Calculated properties

1. PbTl2Br4 [C2/m], under uniaxial strain of -3.6% in the [100] direction: r²SCAN harmonic mean of the directional hole effective masses 0.445 m₀
2. Nb8Sn3AuC4 [Imm2], at 6 GPa: r²SCAN N(E) within ~0.4 eV of E_F 0.473 states/eV per atom
3. CoNi2Cd [P4/mmm]: GGA-PBEsol net magnetic moment μ 0.66 μB per atom
4. Au3AgNi8 [P-6m2]: GGA-PBEsol calculated band gap 0.00 eV